Computed values

## Sn4Te3Se in Pm-3m, no. 221
SevenNet-l3i5 (machine-learned potential) results
remark: doubtful: the cell and its end members may not have kept one structure
mixing enthalpy with respect to Fm-3m SnTe and Fm-3m SnSe: 22.22 meV atom⁻¹